Simulation summary

BaMgTe2O6 in Cmcm was studied in r2SCAN, where its formation energy equals -2.00 eV per atom.
Within r²SCAN+rVV10, PtAsP in P213 is found to have a formation energy of -0.69 eV per atom.
Within r2SCAN, Hf$_{3}$Ti$_{2}$TaN$_{6}$ in Cm is found to have a formation energy of -1.75 eV per atom.
Within r2SCAN, CuRhO$_{2}$ in P6$_{3}$/mmc is found to have a formation energy of -0.81 eV per atom.
LiCuO$_{2}$ in I4$_{1}$/amd was studied in r²SCAN+U, where its formation energy equals -1.23 eV per atom.
Experimentally, Zr3Si2 (P4/mbm) has a formation enthalpy of -385 kJ/mol (298 K). Within PBEsol, Zr3Si2 in P4/mbm is found to have a formation energy of -0.96 eV per atom.
Within r2SCAN, FeCoB$_{2}$ in I$\bar{4}$m2 is found to have a formation energy of -0.27 eV per atom.
MgZn$_{5}$As$_{4}$ in Fddd (spin polarisation off) was studied in r²SCAN+rVV10, where its formation energy equals -0.29 eV per atom.
BiPo3Te2 in P-3m1 was studied in r²SCAN+D4, where its formation energy equals -0.04 eV per atom.
Within r²SCAN+rVV10, Ba4Bi2S in Pbam is found to have a formation energy of -1.44 eV per atom.
PdCu$_{3}$Zn$_{2}$ in P4/mmm was studied in r2SCAN, where its formation energy equals -0.21 eV per atom.
Within r²SCAN+U, RbCoMnO$_{4}$ in P2$_{1}$/m is found to have a formation energy of -1.73 eV per atom.
Within r2SCAN, GaAl$_{4}$ in R$\bar{3}$m is found to have a formation energy of 0.04 eV per atom.
strontium tantalum oxynitride in Cc was studied in r²SCANh, where its formation energy equals -2.69 eV per atom.
TaW$_{2}$O$_{7}$F$_{2}$ in C2 was studied in r2SCAN, where its formation energy equals -2.70 eV per atom.
Within r2SCAN, Pt$_{2}$HfO$_{6}$ in Pnnm is found to have a formation energy of -1.64 eV per atom.